Calculated properties

Gallium-site beryllium neighboring gallium-site calcium in gallium mononitride (charge -1, spin 1/2, about C1 symmetry, nucleus: Ga with 4 N at 1.92 to 1.96 Å, 1.96 Å from the atom with the most spin) was studied in PBEsol on HSE06 geometries (remark: the isotropic part lacks core polarization), where its gallium-69 contact hyperfine constant equals -73.7 MHz and its ⁶⁹Ga anisotropic hyperfine parameter b (A∥ = a + 2b) equals -1.64 MHz.